According to r2SCAN, Ag incorporated on the Cu sublattice (Ag$_{\mathrm{Cu}}$) in monoclinic manganese cobalt copper nitride MnCo$_2$CuN (P2/m) (sublattice concentration 1/6) (remark: doubtful) has an energy of substitution of 0.20 eV. At the optB88-vdW level, the (10$\bar{1}$0) surface plane of hexagonal intermetallic Mg$_2$RuGa (P6$_3$/mmc) (film 3.7 angstroms in thickness) shows a calculated band gap of 0.00 eV. According to HSE12, PdPt3P2Te6 (C2/m) has a calculated band gap of 0.00 eV. According to HISS, the (11$\bar{2}$0) surface plane of trigonal lanthanum bismuth sulfide La$_3$Bi$_2$S (P$\bar{3}$m1) (film 8.9 angstroms in thickness) has an electronic density of states near the Fermi level (within about 0.2 eV) of 0.309 states/eV per atom. At the PBEsol level, orthorhombic intermetallic FeNiPt (Cmcm) shows a net magnetization of 1.35 μB per atom. According to PBEsol, a neutral Cu vacancy (V$_{\mathrm{Cu}}$) in rhombohedral intermetallic Sr$_3$Rh$_2$Cu (R$\bar{3}$c) (24-atom cell, chemical potentials of the pure elements) has a ΔE$_f$ of 0.61 eV. According to DD-RSH-CAM, a neutral O vacancy (V$_{\mathrm{O}}$) (site 3 of 4) in monoclinic magnesium hafnium titanium oxide MgHfTi$_2$O$_7$ (C2) (supercell size: 33 atoms) (remark: doubtful) has a calculated largest spacing between adjacent energy levels near the Fermi level of 3.998 eV. According to r2SCAN, Hg substituting for Al in MgAl2O4 spinel (Fd-3m) (1 in 16) has a calculated largest spacing between adjacent energy levels near the Fermi level of 3.758 eV and a calculated HOMO-LUMO gap of 0.000 eV.